Computed values

## Hf3Mo2C2N3 (space group R3m, rhombohedral), at 7.5 GPa
r2SCAN results
density of states within about 0.2 eV of the Fermi energy: 0.358 states/eV per atom

## Au2AgSn4 (space group R-3m, rhombohedral)
HSE06 results
remark: without LO-TO splitting
highest phonon wavenumber at q = 0 (without LO–TO splitting): 153 cm^-1

## C8O4Te2 (space group Pnnm, orthorhombic), (001) plane strained biaxially by +3%, remaining dimensions unchanged
HSE06+D3 results
computed band gap: 1.8 eV

## Ti7W5 (space group Cmmm), -3% biaxial strain in the (001) plane
r2SCAN results
cell volume per atom: 16 Å³/atom